Calculated properties

Formula & Space group & Case & Functional & Remark & Result \\
\hline
unsupported (112) nanosheet comprising 8 cationic layers of t-HfO$_{2}$ (P42/nmc) & - & indexed with a = 3.6 Å, b = 3.6 Å, c = 5.2 Å, coverage of 1 NH$_{3}$ per 36 Å² on each surface & r2SCAN+rVV10 & not checked against measurements; it may have no barrier to the lower form; sensitive to the arrangement of H; only metastable; the k-mesh can miss a band edge & depth of the valence band maximum below the higher of the two surface vacuum levels 6.11 eV; surface ionization potential on the side where the vacuum level lies lower 6.03 eV; E$_{EA}$ on the high-vacuum-level side of the film 2.27 eV; E$_{EA}$ on the low-vacuum-level side of the slab 2.19 eV \\
reaction HfCp2* → Hf(cyclo[CCHCHCHCH])(Cp)* + H* on Si-terminated HfSi(210) (axes b < c < a) & - & - & optB88-vdW//rev-vdW-DF2 & this method puts whole depositions too far uphill & energy of reaction with all species adsorbed separately -0.46 eV \\
germanium & #227 & ordered substitutional alloy with Sn occupying 1/8 of the Ge sites, Ge$_{7}$Sn (P$\bar{4}$3m), uncharged cell, pure shear stress on (111) along [11$\bar{2}$], other stresses zero & DFT (r2SCAN) & not checked against measurements; earlier instabilities weren't tested & theoretical shear strength at the first true-stress peak 5.25 GPa; engineering shear strain γ at the ideal shear strength 28 %; change in ideal shear strength relative to the pure host -15.5 % \\
a-InGaZnO$_{4}$ (6.9 OH/nm²) & - & band of the bend of OH bonded to Ga and In (the highest in wavenumber of 4 such; one mode per cell) at the reacting site after the step O-H* + O-WF5* → (O)2WF4* + HF (earlier: WF6 binds at O-H and loses F as HF), A$_{cell}$ = 1.2 nm² & r2SCAN+rVV10 & such values missed their lab check in r2SCAN+rVV10; one small patch, and a learned potential made the glass; the product may have lower forms & harmonic vibrational frequency 1132 cm-1; ν̃_harm with H replaced by ²H 828 cm-1 \\
ScAl & Pm-3m & In on Al's site & RPBE on r2SCAN geometries & not checked against measurements & dissolution energy of In with elemental bulk In and Al as reference states 0.28 eV \\
regular Si-O bond near the a-HfO$_{2}$/a-SiO$_{2}$ interface & - & 1.3 Å into the amorphous SiO2 from interface 1, total charge 0, reaction: among the atoms of Si-O + NH3, a step that breaks Hf-O, Hf-O, Si-O, Si-N and N-H and forms Si-N and O-H & hybrid DFT (HSE06) & one path at one site in one model; may include a change elsewhere in the stack; not checked against measurements & energy of the initial state with respect to the neutral site plus free NH$_{3}$ 0.41 eV; ΔE$_{FS}$ vs. neutral site + NH$_{3}$(g) 0.82 eV \\
oxygen interstitial near the heterointerface of an amorphous Al$_{2}$O$_{3}$ film on amorphous In$_{3}$GaZn$_{2}$O$_{8}$ & - & 3.6 Å into the amorphous Al2O3 from interface 1, bonded to 1 Al + 1 In + 1 O at charge +1, bonded to 3 Al at charge -2 & TASK & one site in one model; not converged with the cell's size; its depth differs with its charge; the same calculation in HSE06 missed its lab check & effective U for charge state 0 0.90 eV \\
gallium antimonide & #216 & substitutional O on the Sb site at the Ga-core 90° Shockley partial, Burgers vector 1/6⟨112⟩, line along ⟨110⟩, glide plane (111), core structure: glide set, with the double-period reconstruction, one defect per 17.3 Å of line & DFT (r2SCAN) & this method missed its lab check in Si; includes the potential of a charged line, which depends on the cell & binding energy to the dislocation (positive = attractive) for a mid-gap Fermi level, charge state +1 at the core and -1 in the bulk 1.02 eV; defect–dislocation interaction energy at defect charge q = +1, with attraction counted as positive 1.10 eV; defect–dislocation interaction energy at defect charge q = -1, with attraction counted as positive 1.02 eV \\
amorphous oxide with a metal composition of In:Ga:Zn = 4:2:3 & - & O atom (bonded to 3 In and 1 Zn; 2.85 Å from the defect) at an O vacancy holding one H (charge -1; as H on metal; the missing O was bonded to 1 In, 1 Ga and 1 Zn; nearest metals Ga at 1.8 Å, Zn at 2.5 Å, In at 2.6 Å, Zn at 3.0 Å and In at 3.5 Å) & HSE06 on r2SCAN geometries & such values missed their lab check; a learned potential made the glass; it may ionize in a larger cell; metals trap two of the electrons, and in HSE06 such forms are almost never as stable as charge +1 & ¹⁷O quadrupole coupling C_Q (eQV_zz/h) -2.10 MHz \\
pristine tantalum (110) substrate & - & reacted SiHMe3 (split into C3H9Si (on Ta) and H (on Ta)), coverage 0.81 × 10¹⁴ cm⁻² & r2SCAN on r2SCAN+rVV10 geometries & other products may be lower & work function (WF) of the surface with the adsorbed species 4.09 eV \\
a-In-Zn-O (cation ratio In:Zn = 1:5) & - & 11 non-hydroxyl O atoms (those within 4 Å of the defect) at interstitial H (charge +1; as a hydroxyl; nearest metals Zn at 2.2 Å, Zn at 2.4 Å, Zn at 2.6 Å, Zn at 2.7 Å and In at 2.8 Å) & DFT (r2SCAN) & not checked against measurements; a learned potential made the glass; without the cell's charged background, about 0.2 eV higher per unit of positive charge & mean initial-state O 1s core-level shift (CLS) in binding energy vs. the same atoms without the defect 0.03 eV \\
Si0.5Ge0.5(100)-(2×1), with one H on each dimer atom & - & etch step (*Ge)2GeH2 → the surface without it + GeH2(g) (GeH2 leaving; once the site has reacted with 1 H2), 1.22 nm² cell & r2SCAN+rVV10 & this method missed its lab check on desorption; one random arrangement of the alloy & ΔE$_{r}$ (final state: separated products) 4.02 eV \\
the reaction CH3N* → CH2N* + H* on Al/Ru-terminated RuAl(110) & - & - & rev-vdW-DF2 & this method missed its lab check & transition-state energy relative to the adsorbed reactant 0.32 eV \\
CuAl2 & I4/mcm & W-O pair (W on Al's site and interstitial O), θ phase structure, 96-site supercell, 3.59 Å apart, sharing 1 host neighbour, O beside 4 Al & RPBE on rescaled r2SCAN geometries & not checked against measurements; the interaction reaches far, so further shells and periodic images may matter & binding energy (positive for attraction) 0.186 eV \\
bare ($\bar{1}$11) surface of monoclinic ZrO$_{2}$ & - & reaction Zr(dmae)2* + Hdmae(g) → Zr(dmae)3* + H* (on O) (dmae = 2-dimethylaminoethoxide) at a top Zr atom (originally bonded to 6 O), A = 1.33 nm² per surface cell & rev-vdW-DF2//r2SCAN+rVV10 & not checked against measurements; a state may be metastable; crowded by its periodic images & reaction energy of the ligand's uptake -0.97 eV \\
c-indium(III) oxide & - & complex formed by a Zr atom occupying an In lattice site and a Ga atom occupying an In lattice site, charge +1, on the In site with 6 O at 2.18 Å and the In site with 6 O at 2.13 to 2.23 Å, atom: Zr with 6 O at 2.07 to 2.20 Å, part of the defect & r2SCAN ΔSCF & such values missed their lab check, which had only other elements & Zr 3d binding energy minus that of zirconium substituting for indium in charge state +1 -0.02 eV; initial-state contribution to the Zr 3d core-level shift relative to substitutional Zr on the In site in charge state +1 0.00 eV; Zr 3d XPS shift due to final-state effects (referenced to zirconium substituting for indium in the +1 charge state) -0.02 eV \\
Zn$_{2}$SnO$_{4}$ (P$_{4122}$) containing 7.7×10²⁰ cm⁻³ substitutional H on O sites (1.56% site fraction) & - & neutral dopants in a periodic cell, adjacent to 3 Zn and 1 Sn, pure-host r2SCAN lattice, point group 1 at the site, spin-orbit coupling excluded & TASK on r2SCAN geometries & not checked against measurements & Fermi energy measured from the bottom of the conduction band in the dopant-free host with as many added electrons and a uniform neutralizing background 0.893 eV \\
adsorbed N atom on the Si-terminated (10$\bar{1}$2) surface of TaSi$_{2}$ carrying 7.9 preadsorbed Si per nm² & - & lateral cell area: 1.53 nm² & optB88-vdW//rev-vdW-DF2 & the same calculation in rev-vdW-DF2 missed its lab check on clean surfaces; the surface itself rearranges & formation energy referenced to gas-phase NH$_{3}$ and H$_{2}$ -0.32 eV; shift in adsorption energy vs. the clean surface (positive if weaker) 0.36 eV \\
reaction Ni(tmeda)Cl2* → NiCl2* + tmeda* on Al/Ni-terminated NiAl(110) precovered with 5.5 C2H5 per nm² & - & 1.64 nm² cell, tmeda: tetramethylethylenediamine & rev-vdW-DF2 & this method missed its lab check on clean surfaces' barriers; the layer has a lower arrangement that the search missed; the search may have missed a lower arrangement of the layer; the clean surface's value is doubtful; DFT didn't follow the whole path; it binds differently on the clean surface & ΔE$_{TS}$ relative to the clean surface (gas-phase reference for both) 0.92 eV \\
initially bare Pd(111), after adsorbing 15.3 F per nm² & - & reaction F(g) → F(surface), 0.79 nm² cell & r2SCAN+rVV10 & this method missed its lab check; a rebuilt layer, which a real surface needn't reach; its electronic state is in doubt; r2SCAN+rVV10's magnetism here may be an artefact & average ΔE of reaction over the coverage range from zero to the present coverage -3.09 eV \\
PtAl2 & Fm-3m & free-standing 0.79 nm thick (100) film, 5 atomic layers, both faces Al-terminated & PBEsol on rescaled r2SCAN geometries & this method missed its lab check on elements' work functions & workfunction ϕ 3.85 eV \\
a-In-Ga-O (cation ratio In:Ga = 1:2) & - & Ga atom (bonded to 4 O; 3.63 Å from the defect) at an O vacancy holding one H (charge -1; as H on metal; the missing O was bonded to 2 Ga; nearest metals Ga at 1.4 Å, Ga at 1.7 Å, Ga at 2.6 Å, In at 2.9 Å and In at 3.5 Å) & HSE06 on r2SCAN geometries & such values missed their lab check; a learned potential made the glass; metals trap two of the electrons, and in HSE06 such forms are almost never as stable as charge +1 & gallium-71 quadrupolar coupling C_Q 21.0 MHz \\
the reaction CO2* → CO* + O* on Mo(321) precovered with 9.0 CO per nm² & - & 1.11 nm² cell & r2SCAN+rVV10//rev-vdW-DF2 & not checked against measurements; the layer rearranges into a higher form than its reference, and a lower one may exist; the surface itself rearranges; the layer rearranges into a lower form than its reference; the layer has a lower arrangement that the search missed; the search may have missed a lower arrangement of the layer & energy of reaction with all species adsorbed separately -0.73 eV \\
a 5-atom Pd cluster on bare β-Si3N4(0001) & - & unreacted with the surface & DFT (PBEsol) & the same calculation in r2SCAN+rVV10 missed its lab check; the surface is metastable, as it has a lower form & energy difference between heaped or upright and flat-lying structures (former minus latter) 1.92 eV \\
bromellite (beryllia) & - & complex formed by a F atom occupying an O lattice site and a B atom occupying a Be lattice site, C1-symmetric defect with net charge -1 & HSE06 at r2SCAN's lattice & - & ⟨d(B–O)⟩ over 2 O neighbors of the defect B 1.533 Å; ⟨d(F–Be)⟩ over 2 Be neighbors of the defect F 1.583 Å \\
GeH$_{4}$ on p(2×1)-O/W(110), 0.5 ML O in threefold hollows & - & associative (non-dissociative) adsorption at 0.88 nm⁻² & r2SCAN+rVV10 & at best metastable, as a reacted form is lower in r2SCAN+rVV10 & closest bonding distance of adsorbate H to surface W 1.98 Å; largest adsorption-induced change in Ge-H bond length 0.079 Å \\
(100) titanium trialuminide surface & #139 & D022 structure, 15.3 Å slab, relaxed in the 1×1 surface cell, cleaved between planes 1.91 Å apart, Ti and Al outermost on both faces, Al atom 1.91 Å below the outermost atom & DFT (r2SCAN) & r2SCAN probably overstates the clean faces' magnetism & atomic displacement along the outward surface normal from the bulk-truncated position 0.03 Å; lateral displacement relative to the bulk-terminated position 0.00 Å; Bader charge -0.25 e; nearest-neighbor Al-Al distance 2.704 Å \\
gaseous SbCl2(NiPr2) & - & name: dichloro(diisopropylamido)antimony & G0W0@ωB97X-D3(BJ)//ωB97X-D3(BJ) & not checked against measurements & electron binding energy of occupied level 20, numbered downward from the highest with degenerate levels taken together 22.6 eV; electron binding energy of occupied level 21, numbered downward from the highest with degenerate levels taken together 23.5 eV; electron binding energy of occupied level 22, numbered downward from the highest with degenerate levels taken together 24.2 eV; electron binding energy of occupied level 23, numbered downward from the highest with degenerate levels taken together 25.0 eV; electron binding energy of occupied level 24, numbered downward from the highest with degenerate levels taken together 25.2 eV; electron binding energy of occupied level 25, numbered downward from the highest with degenerate levels taken together 28.0 eV \\
amorphous In-Ga-Zn oxide (In:Ga:Zn = 3:1:1) & - & O atom (bonded to 3 In and 1 Zn; 3.69 Å from the defect) at an O vacancy with one H 3.6 Å away (charge -1; as H on metal; the missing O was bonded to 2 In and 1 Zn; the metals nearest to the vacant site are In at 1.6 Å, In at 2.1 Å, In at 2.2 Å, Zn at 2.6 Å and Zn at 3.1 Å) & DFT (r2SCAN) & such values missed their lab check; a learned potential made the glass; it may ionize in a larger cell; metals trap two of the electrons, and in HSE06 such forms are almost never as stable as charge +1 & ¹⁷O quadrupole coupling C_Q (eQV_zz/h) 3.04 MHz; EFG asymmetry parameter η 0.75 \\
gaseous AlMe(OMe)2 & - & name: dimethoxo(methyl)aluminium & binary-encounter-Bethe (BEB) theory on G0W0 levels//ωB97X-D3(BJ) & this method missed its lab check & maximum total ionisation cross section by electron impact 15.6 Å² \\
pristine platinum (111) substrate & - & surface Pt atom (bonded to 8 Pt, and to Al of the adsorbate; level with the adsorbate-free surface's top heavy atom; one of 3 alike) beside the adsorbed product of the step AlMe2* → AlMe* + Me* (earlier: AlMe3 monomer dissociates at its bond to Me), coverage 0.94 × 10¹⁴ cm⁻² & r2SCAN+rVV10 & one Me had left the Al atom beforehand, which the equation doesn't show; the program warned about the relaxation's electronic state; the product may have lower forms & Pt-Pt bond length (min) 2.75 Å; maximum Pt–Pt bond length 2.80 Å; Pt(surface)-Al(adsorbate) bond distance 2.69 Å \\
gallium(III) nitride & - & complex formed by a S atom occupying a N lattice site and a Cd atom occupying a Ga lattice site, charge 0, Cs symmetry, local vibrational mode: the highest of 3, in a phonon gap & DFT (r2SCAN) & its lab check passed, but had no case like this & harmonic frequency 428 cm-1; harmonic vibrational wavenumber after ³²S → ³⁴S isotopic substitution at the S atom of the defect 418 cm-1 \\